Computed values

[DFT (r2SCAN)] CaMg2Rh (space group Pnma): Drude plasma frequency = 3.71 eV, Fermi velocity vF (rms) = 4.88 ×10⁵ m/s, ρλ = 18.6 ×10⁻¹⁶ Ω m², smallest principal plasma frequency = 3.40 eV, maximum Drude plasma frequency = 4.18 eV, ρ × λ (best axis) = 15.6 ×10⁻¹⁶ Ω m²
[DFT (r2SCAN)] Ru₃FeV₄ (space group #47): Drude plasma frequency = 4.55 eV, Fermi velocity vF (rms) = 3.25 ×10⁵ m/s, ρλ = 8.41 ×10⁻¹⁶ Ω m², smallest principal plasma frequency = 3.87 eV, maximum Drude plasma frequency = 4.89 eV, ρ × λ (best axis) = 7.29 ×10⁻¹⁶ Ω m²
[DFT (r2SCAN)] Sr4ZnSn8 (space group Pmm2): Drude plasma frequency = 3.92 eV, Fermi velocity vF (rms) = 6.56 ×10⁵ m/s, ρλ = 22.7 ×10⁻¹⁶ Ω m², smallest principal plasma frequency = 1.10 eV, maximum Drude plasma frequency = 4.90 eV, ρ × λ (best axis) = 15.3 ×10⁻¹⁶ Ω m²
[DFT (r2SCAN)] Y₂CTe (space group #160): Drude plasma frequency = 0.48 eV, Fermi velocity vF (rms) = 2.36 ×10⁵ m/s, ρλ = 548 ×10⁻¹⁶ Ω m², smallest principal plasma frequency = 0.30 eV, maximum Drude plasma frequency = 0.54 eV, ρ × λ (best axis) = 440 ×10⁻¹⁶ Ω m²
[DFT (r2SCAN)] Sn₂La₅Ge (space group #55): Drude plasma frequency = 1.45 eV, Fermi velocity vF (rms) = 2.25 ×10⁵ m/s, ρλ = 58.9 ×10⁻¹⁶ Ω m², smallest principal plasma frequency = 1.05 eV, maximum Drude plasma frequency = 1.64 eV, ρ × λ (best axis) = 47.8 ×10⁻¹⁶ Ω m²
[DFT (r2SCAN)] Zn₃Au₂La (space group #191): Drude plasma frequency = 5.39 eV, Fermi velocity vF (rms) = 6.51 ×10⁵ m/s, ρλ = 12.1 ×10⁻¹⁶ Ω m², smallest principal plasma frequency = 5.04 eV, maximum Drude plasma frequency = 6.04 eV, ρ × λ (best axis) = 10.7 ×10⁻¹⁶ Ω m²
[DFT (r2SCAN)] W₂Si (space group #70): Drude plasma frequency = 3.32 eV, Fermi velocity vF (rms) = 3.95 ×10⁵ m/s, ρλ = 18.8 ×10⁻¹⁶ Ω m², smallest principal plasma frequency = 2.72 eV, maximum Drude plasma frequency = 3.95 eV, ρ × λ (best axis) = 14.1 ×10⁻¹⁶ Ω m²
[DFT (r2SCAN)] Sn₂Y₅Si₂ (space group #64): Drude plasma frequency = 2.32 eV, Fermi velocity vF (rms) = 3.80 ×10⁵ m/s, ρλ = 36.1 ×10⁻¹⁶ Ω m², smallest principal plasma frequency = 1.48 eV, maximum Drude plasma frequency = 2.80 eV, ρ × λ (best axis) = 25.8 ×10⁻¹⁶ Ω m²
[DFT (r2SCAN)] Zn₄PdRh₃ (space group #139): Drude plasma frequency = 5.14 eV, Fermi velocity vF (rms) = 6.09 ×10⁵ m/s, ρλ = 12.3 ×10⁻¹⁶ Ω m², smallest principal plasma frequency = 4.75 eV, maximum Drude plasma frequency = 5.33 eV, ρ × λ (best axis) = 11.6 ×10⁻¹⁶ Ω m²
[DFT (r2SCAN)] Ga₂Zn₂Mg (space group #139): Drude plasma frequency = 7.40 eV, Fermi velocity vF (rms) = 13.5 ×10⁵ m/s, ρλ = 12.7 ×10⁻¹⁶ Ω m², smallest principal plasma frequency = 4.28 eV, maximum Drude plasma frequency = 8.55 eV, ρ × λ (best axis) = 9.79 ×10⁻¹⁶ Ω m²
[DFT (r2SCAN)] Be₂Rb₃F₈ (space group #166): Drude plasma frequency = 0.44 eV, Fermi velocity vF (rms) = 0.31 ×10⁵ m/s, ρλ = 85.3 ×10⁻¹⁶ Ω m², smallest principal plasma frequency = 0.34 eV, maximum Drude plasma frequency = 0.60 eV, ρ × λ (best axis) = 54.0 ×10⁻¹⁶ Ω m²
[DFT (r2SCAN)] Pt₃CaO₄ (space group #223): Drude plasma frequency = 1.73 eV, Fermi velocity vF (rms) = 3.50 ×10⁵ m/s, ρλ = 62.8 ×10⁻¹⁶ Ω m²